First-principles data

When AlCu in No. 123 (+2.25% (001) biaxial strain) is calculated with PBE+D3 (remark: without LO-TO splitting), the highest zone-center phonon is 264 cm⁻¹.
When Sc₂InN₃ in No. 123 (+4.5% [001] uniaxial strain) is calculated with r²SCAN (remark: without LO-TO splitting), the highest zone-center phonon is 575 cm⁻¹.